Q: What does r2SCAN+rVV10 give for MgScAu4Al2 (space group R-3m)?
A: The density of electronic states g(E) within roughly 0.4 eV on either side of the Fermi level is 0.372 states/eV per atom.

Q: What does PBEsol give for LaPd8Cu4 (space group C2/m)?
A: The density of electronic states g(E) within roughly 0.4 eV on either side of the Fermi level is 0.804 states/eV per atom.

Q: What does r²SCAN give for La2Co3RhPt6 (space group C2/m) (remark: not the ground state)?
A: The density of electronic states g(E) within roughly 0.4 eV on either side of the Fermi level is 0.613 states/eV per atom, the spin polarization around the Fermi energy is -30.70 %, the shear modulus (VRH average) is 54.71 GPa, the VRH-averaged elastic modulus E is 147.7 GPa, the maximum site-projected spin moment is 2.176 μB and the formation energy referenced to the Cmmm phases of LaRh2Pt3 and LaCo2Pt3 is 4.761 meV/atom.

Q: What does r²SCAN give for HfZr4TiN6 (space group Pm)?
A: The density of electronic states g(E) within roughly 0.4 eV on either side of the Fermi level is 0.343 states/eV per atom.

Task: estimate the r2SCAN+rVV10 result for Cr3Fe2Ir4 (space group Immm) (remark: not the ground state).
Answer: density of electronic states g(E) within roughly 0.4 eV on either side of the Fermi level 0.986 states/eV per atom, spin polarization around the Fermi energy 9.53 % and maximum site-projected spin moment 3.017 μB

Task: estimate the PBEsol result for Mg2LaSi2 (space group P4/mmm).
Answer: density of electronic states g(E) within roughly 0.4 eV on either side of the Fermi level 0.344 states/eV per atom

Q: What does r²SCAN give for Sn at the Ga position (next to 8 Ga and 4 Mn) in Mn2Ga3 (space group P4/m) (sublattice concentration 1/18)?
A: The density of electronic states g(E) within roughly 0.4 eV on either side of the Fermi level is 0.465 states/eV per atom, the spin polarization around the Fermi energy is -13.28 % and the maximum site-projected spin moment is 3.523 μB.

Task: estimate the HISS result for a neutral interstitial O atom in LaFe4Al8 (space group I4/mmm) (simulation box of 26 atoms).
Answer: density of electronic states g(E) within roughly 0.4 eV on either side of the Fermi level 0.234 states/eV per atom, spin polarization around the Fermi energy -14.28 %, net spin magnetisation per cell 19.89 μB and maximum site-projected spin moment 2.825 μB